Computed values

PBEsol predicts that AuSnAs (P3m1) has a density of electronic states g(E) within roughly 0.2 eV on either side of the Fermi level of 0.458 states/eV per atom, a mean Fermi speed of 9.792 10⁵ m/s, a Voigt–Reuss–Hill shear modulus of 24.38 GPa, a modulus of elasticity (Hill average) of 66.55 GPa, a c11 of 105.2 GPa and a c12 of 57.30 GPa.
r²SCAN+rVV10 gives trigonal Ti3S3Se2Te (P3m1, #156) a density of electronic states g(E) within roughly 0.2 eV on either side of the Fermi level of 0.287 states/eV per atom, a Voigt–Reuss–Hill shear modulus of 24.60 GPa, a modulus of elasticity (Hill average) of 60.46 GPa, a c11 of 122.2 GPa, a c12 of 28.58 GPa and a c13 of 11.36 GPa.
rev-vdW-DF2 gives monoclinic PtSeTe (C2/m, #12) a density of electronic states g(E) within roughly 0.2 eV on either side of the Fermi level of 0.392 states/eV per atom.
r²SCAN predicts that tetragonal PtB (I4/mmm, #139) has a density of electronic states g(E) within roughly 0.2 eV on either side of the Fermi level of 0.091 states/eV per atom, an orientationally averaged unscreened plasma frequency of 3.531 eV, an ab-plane unscreened plasma frequency of 3.950 eV, a Drude ħω_p (c-axis component) of 2.490 eV, a direction-averaged ρλ of 36.60 10⁻¹⁶ Ω m² and an in-plane ρλ product of 30.82 10⁻¹⁶ Ω m².
rMS-RPBEl gives tetragonal LuCoPO (P4/nmm, #129) (-1.5% biaxial strain in the (001) plane) a density of electronic states g(E) within roughly 0.2 eV on either side of the Fermi level of 0.246 states/eV per atom, a spin polarization near E_F of 40.08 % and a highest spin moment of any atom of 0.454 Bohr magnetons.
HSE06 predicts that orthorhombic In5Sn (Cmmm, #65) (remark: doubtful) has a density of electronic states g(E) within roughly 0.2 eV on either side of the Fermi level of 0.361 states/eV per atom.
PBEsol+D3(BJ) predicts that zeta′-Au5Sn (+1.5% uniaxial strain along [0001], other dimensions held) has a density of electronic states g(E) within roughly 0.2 eV on either side of the Fermi level of 0.278 states/eV per atom.
r²SCAN gives hexagonal Ni2AgSn (P6_3/mmc, #194) a density of electronic states g(E) within roughly 0.2 eV on either side of the Fermi level of 0.620 states/eV per atom.
r²SCAN+SOC predicts that orthorhombic Ca2Rh2Hg (Immm, #71) (on the lattice of Ca2Rh2Zn) has a density of electronic states g(E) within roughly 0.2 eV on either side of the Fermi level of 0.487 states/eV per atom.
BEEF-vdW predicts that tetragonal CaPt3P (I4mm, #107) has a density of electronic states g(E) within roughly 0.2 eV on either side of the Fermi level of 0.656 states/eV per atom.
LDA (VWN) predicts that cubic Hf2RuRh (Fm-3m, #225) has a density of electronic states g(E) within roughly 0.2 eV on either side of the Fermi level of 0.757 states/eV per atom.
LDA gives Ti4NiAu (P4/mmm) a density of electronic states g(E) within roughly 0.2 eV on either side of the Fermi level of 0.661 states/eV per atom.
HSE06 predicts that orthorhombic Pr2Zn2Al4SiGe (Amm2, #38) has a density of electronic states g(E) within roughly 0.2 eV on either side of the Fermi level of 0.432 states/eV per atom, a spin polarization near E_F of -7.92 % and a highest spin moment of any atom of 2.079 Bohr magnetons.
HSE06 gives NbW3Al4 (Pm) (on the lattice of Ti3NbAl4) a density of electronic states g(E) within roughly 0.2 eV on either side of the Fermi level of 0.384 states/eV per atom.
MN15-L gives monoclinic V2Al3 (C2/m, #12) (-1% uniaxial strain along [001]) a density of electronic states g(E) within roughly 0.2 eV on either side of the Fermi level of 0.324 states/eV per atom.
mBEEF predicts that Heusler FeCo2Ga (+0.8% biaxial strain in the (001) plane) has a density of electronic states g(E) within roughly 0.2 eV on either side of the Fermi level of 0.361 states/eV per atom, a mean Fermi speed of 4.998 10⁵ m/s, a spin polarization near E_F of 9.70 %, a highest spin moment of any atom of 2.871 Bohr magnetons, an energy difference ΔE with respect to the unstrained lattice of 1.480 meV/atom and a mean biaxial stress (tension positive) of 2.431 GPa.
MS0 gives orthorhombic TaRuNiCu (Pmmm, #47) (-1.6% biaxial strain in the (001) plane) a density of electronic states g(E) within roughly 0.2 eV on either side of the Fermi level of 0.203 states/eV per atom, a mean Fermi speed of 4.155 10⁵ m/s, an energy difference ΔE with respect to the unstrained lattice of 10.21 meV/atom and a mean biaxial stress (tension positive) of -7.945 GPa.
LDA predicts that orthorhombic CuAg (Pmmn, #59) (on the lattice of AuAg) has a density of electronic states g(E) within roughly 0.2 eV on either side of the Fermi level of 0.288 states/eV per atom and a mean Fermi speed of 10.59 10⁵ m/s.
WC gives Ag3Ge (Pm-3m) a density of electronic states g(E) within roughly 0.2 eV on either side of the Fermi level of 0.331 states/eV per atom and a mean Fermi speed of 10.12 10⁵ m/s.
r²SCAN predicts that cubic VAg3 (Pm-3m, #221) has a density of electronic states g(E) within roughly 0.2 eV on either side of the Fermi level of 0.518 states/eV per atom, a mean Fermi speed of 3.808 10⁵ m/s, a spin polarization near E_F of 27.74 % and a highest spin moment of any atom of 3.014 Bohr magnetons.
PBEsol+SOC predicts that tetragonal Ir2NiGa (P4/mmm, #123) has a density of electronic states g(E) within roughly 0.2 eV on either side of the Fermi level of 0.764 states/eV per atom.
r²SCAN gives KSe8 (I-4m2) (remark: doubtful: it relaxed to a cell whose proportions differ from the given one's by over 8%) a density of electronic states g(E) within roughly 0.2 eV on either side of the Fermi level of 0.429 states/eV per atom.
r²SCAN gives tetragonal AgGaSi5 (P4/mmm, #123) (on the lattice of AgGaAl5) a density of electronic states g(E) within roughly 0.2 eV on either side of the Fermi level of 0.389 states/eV per atom.
LDA gives orthorhombic Pb3Si2C3 (Fmm2, #42) a density of electronic states g(E) within roughly 0.2 eV on either side of the Fermi level of 0.595 states/eV per atom.